Simulation summary

- Al₄GaP₄As [R3m], at 4 gigapascals: r2SCAN mean atomic volume 20.1 Å3/atom
- In4S5Se [C2]: LDA (remark: doubtful: the gap is so narrow that the bands may be inverted) electron band mass 0.06 m_e
- LuYAl2O6 [I-42m]: PBEsol+U orientationally averaged effective hole mass (harmonic average) 1.022 m_e
- Fe7Co6Ni [P2/m], +0.5% biaxial strain in the (001) plane: MEAM (force field) E(ε) − E(0) 0.378 meV per atom, mean in-plane stress σ_∥ (positive = tensile) 1.053 GPa
- TiWCN [R3m]: SCAN electronic density of states near the Fermi level (within about 0.2 eV) 0.308 states/eV per atom, mean Fermi speed 6.775 10⁵ m/s
- SnPbAs₂ [R3m]: PBE+D3(BJ) mean atomic volume 33.7 Å3/atom
- AlGa₂InSb₄ [Pmm2], -0.75% biaxial strain parallel to (100): PBEsol maximum first-shell bond length around antimony 2.784 Å, out-of-plane strain ε_⊥ for the (100) orientation 0.500 %
- Ge₂Ti₂Te₅ [P-3m1], -0.75% biaxial strain parallel to (11-20): rev-vdW-DF2 electronic density of states near the Fermi level (within about 0.2 eV) 0.744 states/eV per atom, E(ε) − E(0) 0.781 meV per atom, mean in-plane stress σ_∥ (positive = tensile) -0.606 GPa